{"compound": "the product complex of the gas-phase ligand exchange SiBr4 + Al(C2H5)3 → SiBr3CH2CH3 + Al(C2H5)2Br", "system": "singlet", "method": "ωB97X-D3(BJ)", "distance between the Si and Br atoms whose bond is broken in the reaction [Å]": 3.97, "Mayer bond order of the reaction's scissile Si–Br bond": 0.02, "distance between the Al and C atoms whose bond is broken in the reaction [Å]": 4.07, "Mayer bond order of the reaction's scissile Al–C bond": 0.00, "Si–C distance (bond formed in the reaction) [Å]": 1.84, "Mayer bond index of the Si-C bond that the reaction creates": 1.16}